DFT results

tetragonal Sr8Sb4OF2 [I4/mmm, no. 139] was studied in HSE06, where its HSE06 birefringence at 193 nm equals 0.491 and its refractive index n at 193 nm from the HSE06 band structure equals 1.34. Within HSE06, cubic KTl2MoF6 (potassium thallium molybdenum fluoride) [Fm-3m, no. 225] is found to have a HSE06 birefringence at 193 nm of 0.000 and a refractive index n at 193 nm from the HSE06 band structure of 2.17. Within HSE06, rhombohedral Li3BiS3 (lithium bismuth sulfide) [R-3, no. 148] is found to have a HSE06 birefringence at 193 nm of 0.254 and a refractive index n at 193 nm from the HSE06 band structure of 1.13. Within HSE06, monoclinic MgTeO4 [P2/c, no. 13] is found to have a HSE06 birefringence at 193 nm of 0.134 and a refractive index n at 193 nm from the HSE06 band structure of 1.94. Within HSE06, calcite-type iron borate [R-3c, no. 167] is found to have a HSE06 birefringence at 193 nm of 0.093 and a refractive index n at 193 nm from the HSE06 band structure of 1.63.